DFT results

Calculations on heavily indium-doped GaN (P63mc, 6.25% of the gallium replaced, 2.7×10²¹ dopant atoms/cm³) (without spin-orbit coupling, periodic arrangement of neutral dopant atoms, undoped bulk r2SCAN cell dimensions) with DFT (r2SCAN) (remark: not checked against measurements) yield a conduction-band velocity normalised to the undoped value, after correction for supercell folding, at the energy to which one electron per dopant would fill the band of 0.98, a Bloch character of the unfolded conduction band at the filling level for one electron per dopant atom of 96 %, a proportion of conduction-band wavefunction weight on In sites at EF assuming one electron per dopant of 6.1 % and a fraction of the conduction band on the replaced host atom prior to doping, at the filling level for one electron per dopant of 2.2 %. Calculations on BAs (F-43m) with Si on 6.25% of the B sites (2.3×10²¹ cm⁻³) (periodic array of neutral dopants, at the undoped r2SCAN lattice, no spin-orbit coupling) with TASK on r²SCAN geometries (remark: not checked against measurements) yield a zone-folding-corrected Fermi velocity ratio vF(doped)/vF(undoped band) of 0.99, a Fermi-surface spectral weight of the unfolded band of 97 %, a fraction of the band's weight on silicon at the Fermi surface of 6.5 % and a contribution of the replaced host atom to the band at the Fermi surface before doping of 2.8 %. With DFT (r2SCAN), we obtain for Ga-doped Si3Ge (P-4m2, 0.694% of Si sites substituted, 2.5×10²⁰ cm⁻³) (ordered alloy host, neutral dopants in a periodic supercell, site with 2 Si and 2 Ge neighbors, lattice fixed at undoped r2SCAN values, C2v site, without spin-orbit coupling) (remark: not checked against measurements; another form is close in energy, and other methods may prefer it) a zone-folding-corrected Fermi velocity ratio vF(doped)/vF(undoped band) of 0.98, a Fermi-surface spectral weight of the unfolded band of 94 %, a fraction of the band's weight on gallium at the Fermi surface of 2.3 % and a contribution of the replaced host atom to the band at the Fermi surface before doping of 0.5 %. With DFT (r2SCAN), we obtain for bulk InSb (F-43m) in which 6.25% of the antimony sites are occupied by selenium (impurity density 9.0×10²⁰ cm⁻³) (without spin-orbit coupling, r2SCAN+rVV10 cell size and shape kept as before doping, periodically spaced neutral dopants) (remark: not checked against measurements) a zone-folding-corrected Fermi velocity ratio vF(doped)/vF(undoped band) of 0.94, a Fermi-surface spectral weight of the unfolded band of 75 %, a fraction of the band's weight on selenium at the Fermi surface of 4.6 % and a contribution of the replaced host atom to the band at the Fermi surface before doping of 2.9 %. Calculations on 4H-SiC (P63mc) with Be on 2.78% of the C sites (1.3×10²¹ cm⁻³) (periodic array of neutral dopants, site beside 4 Si (quasi-cubic), at the undoped r2SCAN lattice, site symmetry 3m, no spin-orbit coupling) with HSE06 on r²SCAN geometries (remark: not checked against measurements; another form is close in energy, and other methods may prefer it) yield a doped-to-pristine valence band velocity ratio with band folding removed, at the level reached by one hole per dopant of 0.95, a fraction of spectral weight preserved in the unfolded valence band at the energy that one hole per impurity atom would reach of 76 %, a Be-projected weight of the valence band at the energy reached by one hole per dopant of 0.6 % and a pristine-crystal projected weight of the VB on the substituted atom at the level one hole per dopant would reach of 1.9 %. Calculations on bulk AlP (F-43m) in which 3.12% of the phosphorus sites are occupied by tellurium (impurity density 7.6×10²⁰ cm⁻³) (without spin-orbit coupling, periodic arrangement of neutral dopant atoms, undoped bulk r2SCAN cell dimensions) with HSE06 on r²SCAN geometries (remark: not checked against measurements) yield a zone-folding-corrected Fermi velocity ratio vF(doped)/vF(undoped band) of 1.04, a Fermi-surface spectral weight of the unfolded band of 87 %, a fraction of the band's weight on tellurium at the Fermi surface of 3.1 % and a contribution of the replaced host atom to the band at the Fermi surface before doping of 1.4 %. With DFT (r2SCAN), we obtain for tin-doped α-Ga2O3, R-3c, with Sn substituting for 1.56% of the Ga atoms (6.5×10²⁰ /cm³) (without spin-orbit coupling, periodic arrangement of neutral dopant atoms, undoped bulk r2SCAN cell dimensions) (remark: not checked against measurements) a zone-folding-corrected Fermi velocity ratio vF(doped)/vF(undoped band) of 0.99, a Fermi-surface spectral weight of the unfolded band of 96 %, a fraction of the band's weight on tin at the Fermi surface of 3.2 % and a contribution of the replaced host atom to the band at the Fermi surface before doping of 0.8 %. Calculations on In-site-doped In2O3 (Ia-3) with [Se]/([Se] + [In]) = 3.12% (9.5×10²⁰ cm⁻³) (neutral dopant in a periodic supercell, site coordinated by 6 O, undoped r2SCAN lattice parameters, site symmetry 1, without SOC) with HSE06 on r²SCAN geometries (remark: not checked against measurements; another form is close in energy, and other methods may prefer it) yield a zone-folding-corrected Fermi velocity ratio vF(doped)/vF(undoped band) of 0.96, a Fermi-surface spectral weight of the unfolded band of 91 %, a fraction of the band's weight on selenium at the Fermi surface of 1.4 % and a contribution of the replaced host atom to the band at the Fermi surface before doping of 1.6 %. Calculations on 2H-MoS2 (P63/mmc) with Te on 6.25% of the S sites (2.3×10²¹ cm⁻³) (bulk layered crystal, periodic array of neutral dopants, at the undoped r2SCAN+rVV10 lattice, no spin-orbit coupling) with LAK on r²SCAN+rVV10 geometries (remark: not checked against measurements) yield a conduction-band velocity normalised to the undoped value, after correction for supercell folding, at the energy to which one electron per dopant would fill the band of 1.1, a Bloch character of the unfolded conduction band at the filling level for one electron per dopant atom of 89 %, a proportion of conduction-band wavefunction weight on Te sites at EF assuming one electron per dopant of 3.3 % and a fraction of the conduction band on the replaced host atom prior to doping, at the filling level for one electron per dopant of 1.8 %. With TASK on r²SCAN geometries, we obtain for 4H-SiC (space group P6₃mc) in which Mg replaces 6.25% of the C atoms (3.0×10²¹ cm⁻³) (periodic array of neutral dopants, site beside 4 Si (quasi-cubic), at the undoped r2SCAN lattice, site symmetry 1, no spin-orbit coupling) (remark: not checked against measurements; the structure may be peculiar to so small a cell; another form is close in energy, and other methods may prefer it) a doped-to-pristine valence band velocity ratio with band folding removed, at the level reached by one hole per dopant of 0.75, a fraction of spectral weight preserved in the unfolded valence band at the energy that one hole per impurity atom would reach of 61 %, a Mg-projected weight of the valence band at the energy reached by one hole per dopant of 0.1 % and a pristine-crystal projected weight of the VB on the substituted atom at the level one hole per dopant would reach of 4.4 %. Calculations on bulk GaAs (F-43m) in which 3.12% of the gallium sites are occupied by yttrium (impurity density 6.9×10²⁰ cm⁻³) (without spin-orbit coupling, periodic arrangement of neutral dopant atoms, undoped bulk r2SCAN cell dimensions) with HSE06 on r²SCAN geometries (remark: not checked against measurements) yield a conduction-band velocity normalised to the undoped value, after correction for supercell folding, at the energy to which one electron per dopant would fill the band of 0.96, a Bloch character of the unfolded conduction band at the filling level for one electron per dopant atom of 90 %, a proportion of conduction-band wavefunction weight on Y sites at EF assuming one electron per dopant of 1.5 % and a fraction of the conduction band on the replaced host atom prior to doping, at the filling level for one electron per dopant of 1.9 %. With DFT (r2SCAN), we obtain for Si-doped InAlP2 (P-4m2, 6.25% of Al sites substituted, 6.8×10²⁰ cm⁻³) (ordered alloy, periodically repeated neutral dopants, lattice constants fixed at the undoped r2SCAN values, no SOC) (remark: not checked against measurements) a zone-folding-corrected Fermi velocity ratio vF(doped)/vF(undoped band) of 0.90, a Fermi-surface spectral weight of the unfolded band of 83 %, a fraction of the band's weight on silicon at the Fermi surface of 6.6 % and a contribution of the replaced host atom to the band at the Fermi surface before doping of 1.2 %.